Nb on Al's site in alpha-Al2O3 (R-3c) (charge -1, 3 unpaired electrons) was studied in HSE, where its minimum principal value of the onsite force-constant tensor Φ_ii of the niobium atom equals 25.8 eV/Å², its middle eigenvalue of the on-site force-constant matrix of Nb equals 31.4 eV/Å² and its maximum principal value of the onsite force-constant tensor Φ_ii of the niobium atom equals 31.4 eV/Å².
Within HSE, Nb replacing Ga (Nb_Ga) in zinc-blende GaAs (neutral, 2 unpaired electrons) (remark: from a small supercell, whose images affect the defect strongly) is found to have a diagonal element of the isotropic on-site force-constant matrix of Nb of 13.8 eV/Å².
Nb replacing Mg (Nb_Mg) in cubic MgO (magnesium oxide) (#225) (neutral, 3 unpaired electrons) was studied in GGA-PBEsol, where its diagonal element of the isotropic on-site force-constant matrix of Nb equals 22.3 eV/Å².
Nb replacing In (Nb_In) in bixbyite In2O3 (#206) (C2-symmetric In site, charge +2) was studied in HSE, where its minimum principal value of the onsite force-constant tensor Φ_ii of the niobium atom equals 27.6 eV/Å², its middle eigenvalue of the on-site force-constant matrix of Nb equals 30.2 eV/Å² and its maximum principal value of the onsite force-constant tensor Φ_ii of the niobium atom equals 31.9 eV/Å².